AuY2Zn (Pm) was studied in r2SCAN, where its zinc electric field gradient (V_zz) equals 4.46 ×10²¹ V/m², its EFG asymmetry parameter η at the Zn site equals 0.23, its magnitude of e²qQ/h at the Zn site equals 13.2 MHz and its highest ν_NQR(Zn) equals 3.91 MHz.
Within r2SCAN, Cu4Se4Ti (I-42m) is found to have a Cu 3d electron count per atom (filled states) of 9.7, an occupied Cu 3d band centre relative to the VBM of -2.05 eV, a Ti 3d electron count per atom (filled states) of 2.9, an occupied Ti 3d band centre relative to the VBM of -2.44 eV, a Se 4p electron count per atom (filled states) of 4.8 and an occupied Se 4p band centre relative to the VBM of -3.63 eV.